First-principles data

| crystal | case | functional | breaking Ru-C bond distance at the TS [Å] | ν_imag of the transition state (magnitude, slab frozen) [cm^-1] | q_Bader(ads) at the TS [e] | ZPE correction to the forward barrier [eV] |
|---|---|---|---|---|---|---|
| reaction Ru(dmbd)(CO)3* → Ru(dmbd)(CO)2* + CO* on Ru(0001) precovered with 7.5 CO per nm² | 1.59 nm² cell, dmbd: 2,3-dimethylbutadiene | rev-vdW-DF2 | 2.63 | 112 | -0.72 | -0.01 |
| Ru(CO)3* → Ru(CO)2* + CO* on Al/Ru-terminated RuAl(110) | - | rev-vdW-DF2 | 2.35 | 191 | -2.04 | -0.01 |